Within r2SCAN, co-substituted antipolar Pbca-HfO₂ with Gd at a cation fraction of 12.5% and F at an anion fraction of 6.25% (relaxed lattice parameters and positions (zero stress), one Hf₂₈Gd₄O₆₀F₄ SQS, no configurational averaging) (remark: not checked against measurements) is found to have an energy difference from the polar Pca2_1 phase, E − E(Pca2_1) of -11.8 meV per formula unit.